DFT results

| compound | symmetry | case | theory | remark | isotropic hyperfine interaction with the ²⁹Si nucleus [MHz] | anisotropic ²⁹Si hyperfine constant b (A∥ = a + 2b) [MHz] |
|---|---|---|---|---|---|---|
| diamond cubic Si | - | Bi–C defect pair (Bi_Si–C_Si), charge 0, spin 1/2, about C3v symmetry, nucleus: Si with 4 Si at 2.35 to 2.36 Å, 9.35 Å from the atom with the most spin, mean of 3 alike | DD-PBE0 on HSE06 geometries | rough, as it's sensitive to the k-mesh; the isotropic part lacks core polarization | -12.3 | -0.13 |
| 3C-SiC | F-43m | C on Si's site next to O on C's site, 3C polytype, charge +1, spin 1/2, about C3v symmetry, nucleus: Si with 4 C at 1.87 to 1.92 Å, 2.67 Å from the atom with the most spin, mean of 3 alike | r2SCAN on HSE06 geometries | the isotropic part lacks core polarization | -49.1 | -3.34 |